Calculated properties

1. Si40O40N18C10H14 model of amorphous SiOCN with 11 at.% hydrogen, one HCl molecule, most stable site in a single supercell, center 2.78 Å from the nearest unperturbed host atom, shortest guest–host distance d(H–O) = 1.80 Å: r²SCAN on r²SCAN+rVV10 geometries (remark: not checked against measurements; the glass is a bond-switching model; for the intact gas, which may also react with the glass) solution energy (from the free gas, negative if bound) -0.24 eV
2. amorphous Si4O5N2, one HF molecule, at one cell's lowest site, centred 2.52 Å from the nearest atom of the undisturbed glass, closest contact H to O 1.62 Å: PBE0-D3(BJ) on r²SCAN+rVV10 geometries (remark: not checked against measurements; a learned potential made the glass; for the intact gas, which may also react with the glass) solution energy (from the free gas, negative if bound) -0.57 eV
3. NTi (No. 225), boron at an interstitial site, most stable site, B taken from α-rhombohedral B: PBEsol on rescaled r²SCAN geometries (remark: not checked against measurements) solution energy (without zero-point energy) 4.71 eV
4. NW (No. 221), substitutional nickel impurity at the nitrogen site: r2SCAN (remark: not checked against measurements) solution energy (against bulk Ni and N2) 2.96 eV
5. organosilicate glass (SiCOH) with CH2 as a quarter of its bridges (modelled as Si32C16O48H32), one HCl molecule, at one cell's lowest site, centred 2.78 Å from the nearest atom of the undisturbed glass, closest contact H to O 1.92 Å: rev-vdW-DF2 on r²SCAN+rVV10 geometries (remark: not checked against measurements; the glass is a bond-switching model) solution energy (from the free gas, negative if bound) -0.50 eV
6. amorphous Ru50Zr50 with one added W atom, initially placed in the largest voids and relaxed, averaged over sites: PBEsol on r²SCAN geometries (remark: not checked against measurements; a learned potential made the glass) solution energy (against bulk W) 1.21 eV
7. amorphous LaAlO3 with one added Ru atom, charge q = +4, E_F − E_VBM = E_g/2, mean of the per-cell minimum-energy sites: DD-PBE0 on r²SCAN geometries (remark: not checked against measurements; a learned potential made the glass) solution energy (against a free Ru atom) -1.83 eV
8. extra Ru atom in organosilicate glass (SiCOH) with CH2 as a quarter of its bridges, charge q = +3, E_F − E_VBM = E_g/2, mean of the per-cell minimum-energy sites: HSE06 on r²SCAN geometries (remark: not checked against measurements; the glass is a bond-switching model; charge or spin leaves the guest in some cells; an electronic state is unsure) solution energy (against a free Ru atom) 5.42 eV
9. NiSi (No. 62), B trapped at a vacancy of Ni, B with 4 Si and 1 Ni neighbors, incl. vacancy formation, μ_B from B2H6 with H2 released, μ_Ni from pure Ni: PBEsol on rescaled r²SCAN geometries (remark: not checked against measurements) solution energy (without zero-point energy) 3.12 eV, solution energy (with zero-point energy from r2SCAN) 2.79 eV
10. NiAl (Pm-3m), Br trapped at a vacancy of Ni, Br next to 8 Al and 6 Ni, including the vacancy's formation, Br taken from Br2 gas, removed Ni referred to the pure element: RPBE on rescaled r²SCAN geometries (remark: not checked against measurements) solution energy (without zero-point energy) 4.78 eV, solution energy (with zero-point energy from r2SCAN) 4.79 eV
11. Cu (No. 225), argon at an interstitial site, most stable site, Ar takes a site of Cu and pushes that atom out, Ar next to 13 Cu, host Cu displaced off the lattice sites, Ar taken from Ar gas: r²SCAN+rVV10 on rescaled r²SCAN geometries (remark: not checked against measurements; the small cell strains the interstitial, raising its energy) solution energy (without zero-point energy) 9.37 eV, solution energy (with zero-point energy from r2SCAN) 9.40 eV
12. CNTi2 (No. 141), H trapped at a vacancy of Ti, H coordinated by 1 C, vacancy formation energy included, H referenced to H2 gas and removed Ti to elemental Ti: PBEsol on rescaled r²SCAN geometries (remark: not checked against measurements) solution energy (without zero-point energy) 5.54 eV, solution energy (with zero-point energy from r2SCAN) 5.65 eV
13. an extra Ru atom in amorphous Al2SiO5, charge +2, Fermi level at mid-gap, mean over cells' lowest sites: DD-PBE0 on r²SCAN geometries (remark: not checked against measurements; a learned potential made the glass) solution energy (against a free Ru atom) -2.48 eV
14. amorphous GeO2 with one added Cu atom, charge q = +1, E_F − E_VBM = E_g/2, mean of the per-cell minimum-energy sites: r²SCAN+rVV10 on r²SCAN geometries (remark: not checked against measurements; a learned potential made the glass) solution energy (against bulk Cu) 0.26 eV, solution energy (against a free Cu atom) -3.87 eV
15. CoSi (No. 198), fluorine at an interstitial site, lowest-energy site, F coordinated by 2 Si and 2 Co, F from HF with H2 as by-product: RPBE on rescaled r²SCAN geometries (remark: not checked against measurements) solution energy (without zero-point energy) 5.65 eV, solution energy (with zero-point energy from r2SCAN) 5.61 eV
16. an extra Ir atom in hydrogenated amorphous silicon carbonitride (SiCN:H) with 39% H, charge +2, Fermi level at mid-gap, mean over cells' lowest sites: PBEsol on r²SCAN geometries (remark: not checked against measurements; the glass is a bond-switching model; the glass settled further in some cells) solution energy (against bulk Ir) 4.47 eV, solution energy (against a free Ir atom) -3.90 eV
17. ordinary-density a-SiO2 constructed with a bond-switching algorithm, one triplet O2 molecule, most favorable site in one cell, center to nearest glass atom 3.15 Å before insertion, shortest contact after insertion 3.14 Å for O–O: r²SCAN+rVV10 (remark: not checked against measurements; the glass is a bond-switching model; the search can miss sites where the gas takes an electron or reacts) solution energy (from the free gas, negative if bound) -0.31 eV, zero-point correction to the solution energy 0.02 eV
18. TiSi (Pnma), B trapped at a vacancy of Si, B next to 2 Si and 7 Ti, including the vacancy's formation, B taken from B2H6 with release of H2, removed Si referred to the pure element: RPBE on rescaled r²SCAN geometries (remark: not checked against measurements) solution energy (without zero-point energy) 0.68 eV, solution energy (with zero-point energy from r2SCAN) 0.33 eV
19. an extra Cu atom in organosilicate glass (SiCOH) with one methyl group to each Si, charge +2, Fermi level at mid-gap, mean over cells' lowest sites: r²SCAN+rVV10 on r²SCAN geometries (remark: not checked against measurements; the glass is a bond-switching model) solution energy (against bulk Cu) 5.57 eV, solution energy (against a free Cu atom) 1.44 eV
20. WSi2 (I4/mmm), interstitial Mo: r2SCAN (remark: not checked against measurements; may not be converged with the cell's size) solution energy (against bulk Mo) 8.20 eV
21. amorphous SiO2 with one OH group to six Si (modelled as Si36O75H6), one triplet O2 molecule, at one cell's lowest site, centred 3.2 Å from the nearest atom of the undisturbed glass, closest contact O to O 3.13 Å: rev-vdW-DF2 on r²SCAN+rVV10 geometries (remark: not checked against measurements; the glass is a bond-switching model; the search can miss sites where the gas takes an electron or reacts) solution energy (from the free gas, negative if bound) -0.29 eV
22. amorphous SiOₓ (x = 1.5) containing one interstitial Mo atom, charge q = +1, E_F − E_VBM = E_g/2, mean of the per-cell minimum-energy sites: HSE06 on r²SCAN geometries (remark: not checked against measurements; the glass is a bond-switching model; the glass settled further in some cells) solution energy (against a free Mo atom) -1.11 eV
23. an extra La atom in amorphous Ta36Si14N50, relaxed from the largest voids, mean over sites: RPBE on r²SCAN geometries (remark: not checked against measurements; a learned potential made the glass; the glass settled further at some sites) solution energy (against bulk La) -1.22 eV
24. Si2Ta (No. 180), substitutional copper impurity at the tantalum site: r2SCAN (remark: not checked against measurements) solution energy (against bulk Cu and bulk Ta) 3.38 eV
25. an extra Nb atom in amorphous Ta36Si14N50, relaxed from the largest voids, mean over sites: PBEsol on r²SCAN geometries (remark: not checked against measurements; a learned potential made the glass; the glass settled further at some sites) solution energy (against bulk Nb) -0.62 eV
26. MoC (P-6m2), Al on C's site, rich limits set by the pure elements or spontaneous vacancies, ignoring other compounds: optB86b-vdW on r²SCAN geometries (remark: not checked against measurements) solution energy (Mo-rich, Al from bulk Al) 4.83 eV, solution energy (C-rich, Al from bulk Al) 5.28 eV
27. Al (Fm-3m), F trapped at a vacancy, F next to 3 Al, including the vacancy's formation, F taken from F2 gas: PBEsol on rescaled r²SCAN geometries (remark: not checked against measurements) solution energy (without zero-point energy) -2.34 eV, solution energy (with zero-point energy from r2SCAN) -2.32 eV
28. additional Al atom in organosilicate glass (SiCOH) containing one CH3 group for every three Si, charge q = +2, E_F − E_VBM = E_g/2, mean of the per-cell minimum-energy sites: r²SCAN+rVV10 on r²SCAN geometries (remark: not checked against measurements; the glass is a bond-switching model) solution energy (against bulk Al) 3.03 eV, solution energy (against a free Al atom) -0.71 eV
29. amorphous Ta2N with one added Rh atom, initially placed in the largest voids and relaxed, averaged over sites: RPBE on r²SCAN geometries (remark: not checked against measurements; a learned potential made the glass) solution energy (against bulk Rh) -0.69 eV
30. TiSi2 (Fddd), Ge on Si's site: optB86b-vdW on r²SCAN geometries (remark: not checked against measurements) solution energy (against bulk Ge and bulk Si) 0.25 eV
31. an extra Bi atom in fluorosilicate glass (SiOF) with 7% F, charge +3, Fermi level at mid-gap, mean over cells' lowest sites: PBEsol on r²SCAN geometries (remark: not checked against measurements; the glass is a bond-switching model) solution energy (against bulk Bi) 7.27 eV, solution energy (against a free Bi atom) 4.36 eV
32. amorphous La2Si2O7 with one added Ru atom, charge q = +1, E_F − E_VBM = E_g/2, mean of the per-cell minimum-energy sites: r²SCAN+rVV10 on r²SCAN geometries (remark: not checked against measurements; a learned potential made the glass) solution energy (against bulk Ru) 2.81 eV, solution energy (against a free Ru atom) -3.86 eV